When trigonal Na<sub>2</sub>Li<sub>7</sub>Sb<sub>3</sub> (P-3m1, no. 164) is calculated with optB86b-vdW, the density is 3.37 g/cm3 and the energy relative to the most stable decomposition products is 3 meV/atom.
When triclinic Ra(NO<sub>3</sub>)<sub>2</sub> (P-1, no. 2) is calculated with r²SCAN+rVV10, the density is 4.65 g/cm3, the energy relative to the most stable decomposition products is 17 meV/atom and the cohesive energy per atom is 4.34 eV atom⁻¹.
We ran r²SCAN on monoclinic Hf<sub>2</sub>ZrNi<sub>2</sub> (C2/m, no. 12) and found that its density is 10.65 g/cm3, its energy relative to the most stable decomposition products is 42 meV/atom, its cohesive energy per atom is 5.90 eV atom⁻¹ and its Fermi-level density of states is 0.81 per eV per atom.
We ran PBEsol on BaLaNi4In4 (P2/m) and found that its density is 7.71 g/cm3, its energy relative to the most stable decomposition products is 50 meV/atom and its Fermi-level density of states is 0.64 per eV per atom.
When orthorhombic FeNiAs<sub>2</sub> (Pmma, no. 51) is calculated with r²SCAN, the density is 7.59 g/cm3, the energy relative to the most stable decomposition products is 34 meV/atom, the cohesive energy per atom is 3.94 eV atom⁻¹ and the Fermi-level density of states is 0.54 per eV per atom.
We ran r²SCAN+rVV10 on tetragonal RbHf<sub>6</sub>Si<sub>6</sub>Sb<sub>4</sub>Te<sub>2</sub> (I4/mmm, no. 139) and found that its density is 8.53 g/cm3, its cohesive energy per atom is 5.20 eV atom⁻¹ and its Fermi-level density of states is 0.273 per eV per atom.
As measured, MnAl (τ (L1_0), P4/mmm) has a density of 5.2 g/cm³. We ran r²SCAN on orthorhombic MnAl (Pnma, no. 62) (ISPIN = 1) and found that its density is 5.60 g/cm3, its cohesive energy per atom is 3.28 eV atom⁻¹ and its Fermi-level density of states is 0.939 per eV per atom.
We ran r²SCAN+rVV10 on Se16O31 (C2) and found that its density is 4.23 g/cm3, its energy relative to the most stable decomposition products is 19 meV/atom and its cohesive energy per atom is 3.53 eV atom⁻¹.
We ran r²SCAN on CsSc4As2Te3 (P-6m2) and found that its density is 5.22 g/cm3, its energy relative to the most stable decomposition products is 49 meV/atom, its cohesive energy per atom is 4.42 eV atom⁻¹ and its Fermi-level density of states is 0.34 per eV per atom.
We ran r²SCAN+rVV10 on tetragonal CsNaSe (P4/nmm, no. 129) and found that its density is 3.96 g/cm3, its energy relative to the most stable decomposition products is -53 meV/atom and its cohesive energy per atom is 2.88 eV atom⁻¹.
We ran r²SCAN on orthorhombic LaMg<sub>2</sub>Ru (Cmcm, no. 63) and found that its density is 5.17 g/cm3, its energy relative to the most stable decomposition products is 29 meV/atom, its cohesive energy per atom is 3.60 eV atom⁻¹ and its Fermi-level density of states is 0.76 per eV per atom.
We ran r²SCAN on monoclinic Ca<sub>13</sub>Al<sub>14</sub> (C2/m, no. 12) and found that its density is 2.14 g/cm3, its energy relative to the most stable decomposition products is 2 meV/atom, its cohesive energy per atom is 3.16 eV atom⁻¹ and its Fermi-level density of states is 0.50 per eV per atom.
When Be2SnSiAs4 (I-4) is calculated with r²SCAN+rVV10, the density is 4.73 g/cm3, the energy relative to the most stable decomposition products is 14 meV/atom and the cohesive energy per atom is 3.80 eV atom⁻¹.
When monoclinic Mg<sub>3</sub>CdTeSe<sub>3</sub> (Cm, no. 8) is calculated with r²SCAN+rVV10, the density is 4.05 g/cm3, the energy relative to the most stable decomposition products is 66 meV/atom and the cohesive energy per atom is 3.33 eV atom⁻¹.
When trigonal Ti<sub>4</sub>RuSe<sub>8</sub> (P-3m1, no. 164) is calculated with r²SCAN, the density is 5.80 g/cm3, the energy relative to the most stable decomposition products is 35 meV/atom, the cohesive energy per atom is 4.64 eV atom⁻¹ and the Fermi-level density of states is 0.50 per eV per atom.
When HgWSe2 (P-6m2) is calculated with r²SCAN+rVV10, the density is 9.99 g/cm3, the energy relative to the most stable decomposition products is 25 meV/atom and the cohesive energy per atom is 4.07 eV atom⁻¹.